Tb2FeHg8 in P4/mmm, #123 by DFT-PBE -> ΔHf -0.1 eV atom⁻¹
TaMo2CN2 in Amm2, #38 by DFT-PBE -> ΔHf -0.6 eV atom⁻¹
ordered In0.5Al0.5P0.5As0.5 in Pmm2, #25 by revPBE+D3(BJ) -> ΔHf -0.3 eV atom⁻¹
RbPbBr2I in P4/mmm, #123 by DFT-PBE -> ΔHf -1.3 eV atom⁻¹
Ba3SnS4 in Pm-3m, #221 by DFT-PBEsol -> ΔHf -1.7 eV atom⁻¹
L11 CoPt in R-3m by vdW-DF-C09 -> ΔHf 0.0 eV atom⁻¹ [experiment: CoPt (P4/mmm): formation enthalpy -0.139 eV/atom (ordered)]
In2SeS in P-6m2 by SevenNet-0+D3(BJ) (machine-learned potential) -> ΔHf -0.5 eV atom⁻¹
Ca2FeNbO6 in P4/mmm, #123 by DFT-PBEsol -> ΔHf -2.6 eV atom⁻¹
Zn2InAlO5 in P63/mmc, #194 by RPBE (remark: doubtful: it includes the strain energy of another functional's geometry) -> ΔHf -1.7 eV atom⁻¹
YIn2GaN4 in I4/mmm, #139 by DFT-PBE (remark: doubtful: it includes the strain energy of another functional's geometry) -> ΔHf -0.2 eV atom⁻¹
ordered GaP0.5Sb0.5 in P-4m2, #115 by PBEsol+D3(BJ) -> ΔHf -0.2 eV atom⁻¹
Cs2PbMgBr6 in Pmm2 by DFT (LDA) -> ΔHf -1.7 eV atom⁻¹